Calculated properties

Q: What does binary-encounter-Bethe (BEB) theory on Hartree-Fock orbitals with an ωB97M-V threshold give for gaseous Ru(CO)2(tBu-dad) (name: dicarbonyl(1,4-di-tert-butyl-1,4-diazabutadiene)ruthenium) (remark: not checked against measurements; a ground state's spin is unsure)?
A: The electron collisional ionisation rate coefficient in a Maxwellian plasma with kT_e = 2 eV is 1.4e-15 m³/s, the electron collisional ionisation rate coefficient in a Maxwellian plasma with kT_e = 3 eV is 8e-15 m³/s, the electron collisional ionisation rate coefficient in a Maxwellian plasma with kT_e = 5 eV is 4.7e-14 m³/s and the electron collisional ionisation rate coefficient in a Maxwellian plasma with kT_e = 10 eV is 2.5e-13 m³/s.

Task: estimate the DD-r2SCAN result for a beryllium–vacancy defect pair (Be_Ga–Vac_As) in GaAs (spin moment 1 μB at q = +1, 0 μB at q = 0, metastable structure at q = +1 and 0) (remark: one charge is never the lowest (negative U)).
Answer: charge-state transition level (0/+) referenced to the VBM 0.14 eV and charge-state transition level (0/+) under the CBM 1.21 eV

Q: What does r2SCAN+rVV10 give for an unsupported AlN(100) film (NaCl structure, Fm-3m, 8 cation layers) (2×2 lateral supercell (A = 32 Å²), top and bottom surfaces each carrying 2 H2O) (remark: not checked against measurements; it may have no barrier to the lower form; only metastable)?
A: The mean effective coordination number CN_eff for cation plane 1 from the top surface and its counterpart from the bottom surface is 4.3, the mean effective coordination number CN_eff for cation plane 2 from the top surface and its counterpart from the bottom surface is 5.8, the mean effective coordination number CN_eff for cation plane 3 from the top surface and its counterpart from the bottom surface is 6.0 and the mean effective coordination number CN_eff for cation plane 4 from the top surface and its counterpart from the bottom surface is 6.0.

Q: What does r²SCAN give for a Ga atom (with a share of the trapped electrons; neighbours O at 1.86, 1.93 and 1.93 Å; nearest metal Ga at 2.45 Å; 2.62 Å from the defect) at interstitial H (charge -1; as a hydroxyl; nearest metals Zn at 2.5 Å, In at 2.6 Å, In at 2.6 Å, Ga at 2.6 Å and In at 2.9 Å) in amorphous InGaZnO_x (In/Ga/Zn molar ratio 3/1/1) (remark: a learned potential made the glass; metals trap two of the electrons, and in HSE06 such forms are almost never as stable as charge +1; includes a lasting rearrangement of the glass)?
A: The increase in s-electron count within the atomic sphere relative to the same atom without the defect is 0.11.

Q: What does optB88-vdW//rev-vdW-DF2 give for CH2N on Ru/Si-terminated RuSi(110) (CsCl type) with 14.4 Si/nm² precoverage (surface cell area 0.97 nm²) (remark: the same calculation in rev-vdW-DF2 missed its lab check on clean surfaces)?
A: The energy of formation from CH4(g), NH3(g) and H2(g) is 0.48 eV and the adsorption energy penalty vs. the clean surface (positive = weaker binding) is -0.55 eV.

Q: What does ωB97M-V/SMD//B3LYP-D4 give for hydrolytic Si–N scission mediated by aqueous NH3 in a Si(NH2)F2-NHSiH3 cluster representing silicon nitride (microsolvated by 3 extra waters, 1 mol/L etchant, associative route) (remark: this method missed its lab check; ωB97M-V's Si-N barriers are far below those from measured etch rates)?
A: The gas-phase electronic contribution to ΔG‡ at 25 °C is -19.9 kJ mol⁻¹, the implicit solvation term in ΔG‡ (25 °C) is 3.2 kJ mol⁻¹, the ZPE correction to the activation free energy at 25 °C is 6.8 kJ mol⁻¹, the thermal enthalpy contribution to the Gibbs free energy of activation at 25 °C is 1.6 kJ mol⁻¹ and the activation entropy term −TΔS‡ at 25 °C is 49.6 kJ mol⁻¹.

Q: What does r²SCAN give for an O atom (bonded to 2 Ga and 1 Zn; to 3 Ga without the defect; 1.59 Å from the defect) at an O vacancy (charge +2; the missing O was bonded to 1 Ga and 2 Zn; nearest metals Zn at 2.0 Å, Ga at 2.0 Å, Zn at 2.2 Å, Ga at 3.2 Å and Zn at 3.2 Å) in amorphous ternary oxide containing gallium and zinc in a mole ratio of 1 to 2 (remark: such values missed their lab check; a learned potential made the glass; includes a lasting rearrangement of the glass)?
A: The ¹⁷O quadrupole coupling C_Q (eQV_zz/h) is 5.96 MHz and the EFG asymmetry parameter η is 0.80.

Task: estimate the ωB97X-D3(BJ) result for the gas-phase protolysis RhH2F4 + H2 → RhH3F3 + HF.
Answer: d(H–F) of the new bond in the second product 0.93 Å and H-F Mayer BO (bond formed, product 2) 0.97

Task: estimate the r2SCAN ΔSCF on r2SCAN+rVV10 geometries result for an F atom (bonded to Ga and In of the surface) of reacted NF3 (split into F2N (on As) and F (on Ga and In)) on bare, unpassivated (110) In0.5Ga0.5As (θ = 0.69 nm⁻²) (remark: its lab check passed, but had no case like this; the alloy is an ordered stand-in; other products may be lower).
Answer: F 1s BE (vs. E_vac of the adsorbate-free surface, one-point calibration to experiment) 689.29 eV

Task: estimate the r2SCAN+rVV10 result for a free-standing (0001) film of 7 cation layers cut from α (corundum, R-3c) Al2O3 (indexed on a 4.8 × 4.8 × 13.0 Å cell, 2×2 cell, bare, doped with 1 Y for Al per 78 Å² cell, dopants in the second cation layer) (remark: not checked against measurements).
Answer: average bond-vector change from doping in cation layer 7, counting from the doped side 0.00 Å

Q: What does r²SCAN give for an extra Ni atom in amorphous SiOCN with 11% H (charge -1, mean over cells' lowest sites) (remark: the glass is a bond-switching model)?
A: The q_Bader(Ni) is 0.16 e and the M_tot is 1 μ_B.

Q: What does harmonic transition-state theory on rev-vdW-DF2 give for CH2CCH(a) → CH2(a) + CHC(a), HfN(100), Hf/N termination (remark: this method missed its lab check on barriers)?
A: The log10 of the rate constant of the forward reaction in s⁻¹ at 200 °C is -1.1, the log10 of the rate constant of the forward reaction in s⁻¹ at 300 °C is 1.3, the log10 of the rate constant of the forward reaction in s⁻¹ at 400 °C is 2.9 and the lg(k_rev/s⁻¹) at 300 °C, site-normalised, unit coverages is 8.9.

Q: What does optB88-vdW//rev-vdW-DF2 give for the bond-breaking step H2O* → OH* + hydrogen adatom on rhodium (211) with a preadsorbed CH2CHCH2 density of 2.8 nm⁻² (surface cell area 1.07 nm²) (remark: the same calculation in rev-vdW-DF2 missed its lab check on clean surfaces' barriers; any barrier to entering the layer is left out)?
A: The transition-state energy referenced to the vapor-phase reactant is 0.25 eV.

Q: What does HSE give for a nickel atom occupying a zinc lattice site in zincblende ZnS (most stable configuration of each charge state) (remark: not checked against measurements)?
A: The V_rel (q = -1, EF = VBM) is -4.4 Å^3, the trace of the relaxation volume tensor for q = -1, EF at the CBM is -14.5 Å^3, the dΔE_f/dε for (001) in-plane biaxial strain (positive in tension), q = -1, εF = 0 at the VBM is 17 meV/%, the lowest slope of formation energy vs. tensile strain among defect orientations, uniaxial stress along [110], charge -1, Fermi level at the valence band maximum is 3 meV/% and the max ∂E_form/∂ε for [110] uniaxial stress, tension positive, maximum taken over orientations, charge state q = -1, εF = VBM is 14 meV/%.

Q: What does PBEsol on HSE06 geometries give for Ti on Hf's site next to interstitial H in HfO2 (Pca21) (charge +2, spin 1/2, about C1 symmetry, nucleus: O with 3 Hf at 2.01 to 2.20 Å, 4.97 Å from the atom with the most spin) (remark: the electron may be partly the host's own)?
A: The a_iso(¹⁷O) is -2.79 MHz, the anisotropic part b of the ¹⁷O hyperfine interaction (A∥ = a_iso + 2b) is -5.25 MHz, the ¹⁷O CQ is 1.58 MHz and the ∫(ρ↑ − ρ↓) dV over the atom's Voronoi cell is 0.033 electrons.

Task: estimate the r2SCAN+rVV10//rev-vdW-DF2 result for cleavage of adsorbed cyclo[CH(SiH)CHCHCHCH] into adsorbed cyclopentadienyl and adsorbed SiH on the mixed Co/Si-terminated CoSi2(110) surface (remark: not checked against measurements).
Answer: reaction energy with each species adsorbed separately -0.54 eV

Task: estimate the LAK on r2SCAN geometries result for an H atom (of a hydroxyl; nearest O at 1.028 and 1.49 Å; its O has In at 2.16 Å (which has 6 O), In at 2.28 Å (5 O), In at 2.40 Å (6 O)) at interstitial H (charge -1; as a hydroxyl; nearest metals In at 2.3 Å, In at 2.7 Å, In at 2.7 Å, In at 2.8 Å and In at 3.1 Å) in am-In2O3 (remark: such values missed their lab check, which had only other elements; a learned potential made the glass; it may ionize in a larger cell; metals trap two of the electrons, and in HSE06 such forms are almost never as stable as charge +1; includes a lasting rearrangement of the glass).
Answer: quadrupolar coupling C_Q(²H) 0.135 MHz and EFG asymmetry parameter η 0.14

Q: What does HSE06 ΔSCF on r2SCAN geometries give for a tantalum–vacancy defect pair (Ta_Hf–Vac_Hf) in HfZrO4 (#7) (polar orthorhombic phase, Hf and Zr in alternate (001) planes, charge -1, atom: Ta with 7 O at 1.95 to 2.19 Å, part of the defect) (remark: such values missed their lab check, which had only other elements; the frozen core may make Ta's shifts 10 to 20% too large)?
A: The Ta 4f core-level shift with respect to Ta_Hf in the +1 charge state is -0.61 eV.

Task: estimate the HSE result for a nitrogen–niobium defect pair (N_O–Nb_Zr) in baddeleyite (ZrO2) (charge +1, spin 1/2, on the O site with 3 Zr at a mean 2.09 Å, about C1 symmetry, nucleus: Zr with 6 O at 2.06 to 2.25 Å and 1 N at 2.19 Å, 2.19 Å from the atom with the most spin) (remark: hardly checked against measurements for such a metal; this charge is never the stable one; the isotropic part lacks core polarization).
Answer: anisotropic component (A∥ − A_iso)/2 of the ⁹¹Zr hyperfine tensor -1.23 MHz

Q: What does r2SCAN+rVV10 give for a t-Hf0.5Zr0.5O2 (101) slab in vacuum (P42/nmc, 6 cation layers) (indexed on a 3.6 × 3.6 × 5.2 Å cell, Hf and Zr in alternate planes, with 2 H2O taken up on each face, doped with 1 Ti for Hf per 45 Å² cell, dopants in the outermost cation layer at the face with the higher vacuum level before doping) (remark: not checked against measurements)?
A: The dopant solution energy (rutile TiO2 consumed, monoclinic HfO2 formed) is -0.057 eV per Ti.

Q: What does HSE give for a hafnium–tungsten defect pair (Hf_In–W_In) in InGaZnO4 (#10) (ordered cation arrangement, In site with 6 O at 2.19 Å average plus In site with 6 O at 2.19 Å average, magnetization 1 μB in charge state +3, 2 μB in charge state +2, metastable geometry in charge state +2) (remark: the pair isn't bound at some charges)?
A: The configuration-coordinate difference ΔQ between the q = +3 and q = +2 equilibrium geometries is 4.14 amu^½ Å and the maximum atomic displacement between charge states +3 and +2 is 0.42 Å.

Task: estimate the optB88-vdW//rev-vdW-DF2 result for the SiH3CH3* → CH3* + SiH3* step on a mixed Ni/Si-terminated NiSi(111) slab carrying 1.7 co-adsorbed CH2CHCH2 per nm² (surface cell area 1.16 nm²) (remark: the same calculation in rev-vdW-DF2 missed its lab check on clean surfaces' barriers; the clean surface was searched harder than the layer; it binds differently on the clean surface).
Answer: ΔETS relative to the clean surface (gas-phase reference for both) -0.32 eV

Q: What does PBEsol on HSE06 geometries give for a magnesium–zirconium defect pair (Mg_Al–Zr_Al) in α-Al2O3 (#167) (charge +1, spin 1/2, about C1 symmetry, nucleus: Al with 6 O at 1.85 to 1.96 Å, 1.94 Å from the atom with the most spin) (remark: the isotropic part lacks core polarization)?
A: The ²⁷Al isotropic hyperfine coupling constant is -10.8 MHz and the ²⁷Al anisotropic hyperfine constant b (A∥ = a + 2b) is 0.56 MHz.

Task: estimate the ωB97M-V without VV10//ωB97X-D3(BJ) result for gaseous SnMe3(NiPr2) (name: (diisopropylamido)trimethyltin).
Answer: total dipole moment 0.41 D